Calculated properties

When trigonal PdNiAgIn2 (P3m1) is calculated with PBEsol, the a is 4.344 angstrom, the c-axis lattice parameter is 5.399 angstrom, the density is 9.458 g cm⁻³, the average nearest-neighbor distance is 2.625 angstrom and the closest atom–atom distance is 2.531 angstrom.

We ran PBEsol on a (10-10) slab of TaN (~8 Å thick, outermost Ta replaced by V) and found that its vacuum work function is 3.29 eV.

We ran r2SCAN+rVV10 on a C atom occupying a P lattice site (C_P) in rhombohedral BP (R3m) (sublattice concentration 1/25) and found that its a is 3.182 angstrom, its c-axis lattice parameter is 11.15 angstrom, its average distance from the dopant site to its 3 nearest neighbors is 1.552 angstrom and its relative change in volume per atom is -2.187 %.

When a Sn atom occupying an In lattice site (Sn_In) in cubic InAs (Pa-3) (sublattice concentration 1/16) is calculated with PBEsol, the substitution energy is 0.48 eV.

We ran LDA on triclinic In4AsPO10 (P1) and found that its calculated bandgap energy is 2.05 eV.

We ran PBEsol on tetragonal Ga2PSb (I-42d) and found that its Debye temperature ΘD from the average sound velocity is 325.1 K.

We ran PBE on a (001) film of NiO (about 8 Å thick, with Cd for the outermost Ni) and found that its vacuum work function is 3.88 eV.

Experiment gives TiO2 (rutile, P42/mnm) an electron affinity of 3.9 eV (approximate). We ran PBEsol on a (0 0 1)-oriented surface of rutile (TiO2) (4.4 Å thick film) and found that its EA is 4.02 eV.

We ran PET-OMat-S (machine-learned potential) on As substituting for Si (site 3 of 5) in W4GeSi7 (Amm2) (1 in 14) and found that its substitution energy is 1.11 eV.

We ran RPBE on zinc-blende GeC (F-43m) and found that its calculated bandgap energy is 1.74 eV.

When the neutral H vacancy (V_H) in B1 RbH (H-rich environment, 32 atoms per supercell) is calculated with LDA (remark: doubtful: it includes the strain energy of another functional's geometry), the ΔEf is 0.81 eV.

When a Ge atom occupying a P lattice site (Ge_P) (site 1 of 2) in trigonal In3P2As (P3m1) (12.5% Ge substitution) is calculated with revPBE (remark: doubtful), the net μ_spin per cell is 0.000 Bohr magnetons and the maximum spin magnetic moment on a single atom is 0.000 Bohr magnetons.

We ran PBEsol on a C atom occupying a N lattice site (C_N) in rock-salt ZrN (Fm-3m) (sublattice concentration 1/16) and found that its a is 4.562 angstrom, its average distance from the dopant site to its 6 nearest neighbors is 2.270 angstrom and its relative change in volume per atom is 0.497 %.

When an atomically thin sheet of monoclinic Pt2SSe3 (Pm) (1 monolayer) is calculated with SevenNet-0 (machine-learned potential) (remark: doubtful: it includes the strain energy of another functional's geometry), the enthalpy of formation is -0.37 eV atom⁻¹.

When a (1 0 0)-oriented surface of orthorhombic RuS2 (Pnnm) (9.0 Å thick film) is calculated with PBEsol, the average nearest-neighbor distance is 2.194 angstrom, the extent of the slab's atomic coordinates along the surface normal is 8.411 angstrom and the closest atom–atom distance is 2.103 angstrom.

We ran PBE+U on the neutral O vacancy (V_O) (site 2 of 2) in glaserite-type K3NaCr2O8 (periodic cell with 28 atoms) and found that its net μ_spin per cell is 2 Bohr magnetons and its maximum spin magnetic moment on a single atom is 2.000 Bohr magnetons.

When an As atom occupying a S lattice site (As_S) (site 7 of 7) in trigonal W4S7Se (P3m1) (sublattice concentration 1/21) is calculated with r2SCAN+D3(BJ), the substitution energy is 2.17 eV.

When the (110) surface of MgZrRuIn (P4mm) (9.3 Å film) is calculated with PBEsol, the vacuum work function is 4.17 eV.

We ran PET-OMat-S (machine-learned potential) on NaGeN (P63mc) and found that its volume is 14.7 Å³/atom.

We ran MACE-MPA-0 (machine-learned potential) on hexagonal HfNbCN (P-6m2) and found that its volume is 13.6 Å³/atom.

When trigonal HfPt3Se4Te4 (P3m1) is calculated with r2SCAN+D3(BJ) (remark: doubtful: the gap is so narrow that the bands may be crossed or inverted), the calculated bandgap energy is 0.02 eV.

Experimentally, bulk SiO2 (amorphous) has a band gap of 8.9 eV (approximate). We ran r²SCAN on a (1 1 0)-oriented surface of orthorhombic tridymite (SiO2) (C222_1) (13.1 Å thick film) and found that its calculated bandgap energy is 2.31 eV.

When SnGeSe4 (P2/m) (under +1.5% of biaxial strain in the (100) plane ({0001} on the underlying hexagonal axes)) is calculated with PBE+D3(BJ), the near-Fermi-level density of states (DOS, window half-width ≈ 0.4 eV) is 0.262 states/eV per atom.

We ran PBE0@PBE on neutral interstitial Ge (Ge_i) in monoclinic GeSi2N4 (P2_1/m) (periodic cell with 28 atoms) and found that its calculated max. energy gap near EF is 3.422 eV and its calculated HOMO-LUMO gap is 3.422 eV.